ferroelectric orthorhombic hafnium dioxide, substitutional Sc impurity at the Hf site complexed with a substitutional F impurity at the O site (Sc(Hf)–F(O)), charge +1, spin 1/2, on the O site with 3 Hf at a mean 2.10 Å, about C1 symmetry, nucleus: Sc with 6 O at 2.08 to 2.27 Å and 1 F at 2.15 Å, part of the defect, 2.27 Å from the atom with the most spin; PBEsol on HSE06 geometries (remark: not checked against measurements; a lower, rearranged state exists; the electron may be partly the host's own); ⁴⁵Sc quadrupolar coupling constant C_Q 16.1 MHz
wurtzite gallium(III) nitride, substitutional Sc impurity at the Ga site complexed with a substitutional Ca impurity at the Ga site (Sc(Ga)–Ca(Ga)), charge 0, spin 1/2, about C1 symmetry, nucleus: Sc with 4 N at 2.01 to 2.08 Å, part of the defect, 4.9 Å from the atom with the most spin; PBEsol on HSE06 geometries (remark: not checked against measurements); ⁴⁵Sc quadrupolar coupling constant C_Q 9.04 MHz